{"formula": "Zn2Sn2Sb3As", "sg": "C2", "case": "at 300 K", "xc": "r²SCAN+rVV10", "cubic anharmonicity of the forces at classical thermal amplitudes as a percentage of the harmonic term": 19, "percent 4-phonon contribution to τ⁻¹ of heat-carrying phonons": 12, "coherence contribution to lattice thermal conductivity in percent": 1}
{"formula": "Sr3Y(BO3)3", "sg": "R-3", "case": "temp. 300 K", "xc": "r2SCAN", "ω at 50% κ_ph accumulation [1/cm]": 44, "ω at 90% κ_ph accumulation [1/cm]": 209}
{"formula": "Sr2CaO3", "sg": "Fddd", "case": "hole-type charge carriers", "xc": "HSE06 + SOC", "thermopower S with 1e+18 carriers/cm³ at 300 K [μV/K]": 656, "thermopower S with 1e+19 carriers/cm³ at 300 K [μV/K]": 459, "thermopower S with 1e+20 carriers/cm³ at 300 K [μV/K]": 273, "thermopower S with 1e+21 carriers/cm³ at 300 K [μV/K]": 138}
{"formula": "Li2ZrF6", "sg": "C2/c", "case": "hole-type charge carriers", "xc": "HSE06 + SOC", "remark": "The holes are so heavy that they may hop rather than move in bands, which the calculation assumes", "largest ratio of power factor to scattering time at 300 K [×10¹⁰ W/(m K² s)]": 10, "largest ratio of power factor to scattering time at 600 K [×10¹⁰ W/(m K² s)]": 12, "largest ratio of power factor to scattering time at 900 K [×10¹⁰ W/(m K² s)]": 12}
{"formula": "BiGaAl2Se6", "sg": "C2/c", "xc": "r²SCAN+rVV10 and r²SCAN", "conduction-band Fröhlich electron–phonon coupling constant": 1.52, "electron-polaron binding energy E_b [meV]": 32, "polaron-renormalized electron effective mass [mₑ]": 0.70, "Fröhlich coupling constant α for holes": 2.76, "polaronic binding energy of a hole [meV]": 59, "polaron-renormalized hole effective mass [mₑ]": 3.2}
{"formula": "anti-CdI2-type Ag2F", "xc": "r2SCAN", "phonon cutoff energy [meV]": 34}
{"formula": "BeBr2", "sg": "Ibam", "xc": "r²SCAN and r²SCAN+rVV10", "ε_s": 4.0}
{"formula": "gamma-TaON", "case": "N 1s level, reference: TiN, in space group 225", "xc": "r2SCAN", "electron binding energy with the valence band edge E_v taken as zero [eV]": 394.57, "core-level binding energy shift [eV]": -2.60, "initial-state contribution to the core-level shift [eV]": -3.27, "final-state contribution to the CLS [eV]": 0.67}
{"formula": "Cs2NaSmCl6", "sg": "Fm-3m", "xc": "r²SCAN+rVV10", "nearest-neighbour Sm–Cl distance [Å]": 2.67, "nearest-neighbour Na–Cl distance [Å]": 2.70, "nearest-neighbour Cs–Cl distance [Å]": 3.80}
{"formula": "Sr4LaMn5O13", "sg": "Pm", "xc": "r²SCAN+U and HSE06", "highest polar LO phonon frequency [1/cm]": 768}
{"formula": "PrAs2", "sg": "P21/c", "xc": "r2SCAN", "high-frequency relative permittivity": 17.4, "ionic dielectric constant ε_ion": 6.11, "real part of the refractive index": 4.17, "birefringence Δn": 0.482, "reflectance in the transparent region below the gap": 0.376, "α_el [Å³ per formula unit]": 14.9}
{"formula": "K2AgF4", "sg": "P21/c", "case": "at 300 K", "xc": "r2SCAN", "ω at 50% κ_ph accumulation [1/cm]": 44, "ω at 90% κ_ph accumulation [1/cm]": 144}
{"formula": "Mg2SiO4", "sg": "P-3m1", "case": "temp. 600 K", "xc": "r2SCAN", "ω at 50% κ_ph accumulation [1/cm]": 135, "ω at 90% κ_ph accumulation [1/cm]": 428}
{"formula": "PbFCl-type LaSF", "xc": "r2SCAN", "mean vibrational wavenumber of the La sublattice [1/cm]": 122, "mean vibrational wavenumber of the S sublattice [1/cm]": 225, "mean vibrational wavenumber of the F sublattice [1/cm]": 247}
{"formula": "AgGaSnS4", "sg": "I-4", "xc": "r²SCAN+rVV10", "mean vibrational wavenumber of the Ag sublattice [1/cm]": 73, "mean vibrational wavenumber of the Ga sublattice [1/cm]": 177, "mean vibrational wavenumber of the Sn sublattice [1/cm]": 145, "mean vibrational wavenumber of the S sublattice [1/cm]": 252}
{"formula": "LaRh2O6", "sg": "P-31m", "case": "temp. 600 K", "xc": "r2SCAN", "ω at 50% κ_ph accumulation [1/cm]": 77, "ω at 90% κ_ph accumulation [1/cm]": 289}